A (1 1 0)-oriented surface of TiV₃ (P4/nmm, No. 129) was studied in the study of adsorption in HSE06+D4 (starting from r2SCAN's structures), where its H* adsorption energy ΔE_ads (hybrid DFT, HSE06+D4) equals -1.08 eV. Within DFT (r2SCAN), AgCd15Be8O24 (P1) (remark: the magnetic order is undecided) is found to have a net magnetization of 0.02 μ_B/atom. Within DFT (r2SCAN), CuPt₃Si₄Sr₂ (P4̄m2, No. 115) is found to have a B_0 of 119 GPa. Within DFT (r2SCAN), a (0001)-oriented surface of FeN₃Sr₃ (P6₃/m, No. 176) is found to have a workfunction of 2.48 eV. A (1 1 1)-oriented surface of AuCu3-type Pt₃Y was studied in DFT (r2SCAN), where its surface energy per unit area equals 1.71 J m-2. A (0 0 1)-oriented surface of Ir₄La₃Mg₇ (C2/m, No. 12) was studied in RPBE, where its DFT-RPBE OH adsorption energy equals -1.69 eV, its RPBE adsorption energy of Cl equals -2.23 eV and its RPBE ΔΔE_ads (Cl − OH) equals -0.539 eV. Within r2SCANh, Bi₈Ga₁₅P₈Ru (P1, No. 1) is found to have an E_f of -0.18 eV/atom. Ag₂HgS₂SnTe₂ (C2, No. 5) was studied in r2SCAN+rVV10, where its degree of flatness of the equilibrium particle shape equals 1.223, its Wulff area ratio A_{hkl}/A_total for the dominant form equals 26 % and its average surface energy γ_avg of the Wulff particle equals 0.39 J m-2.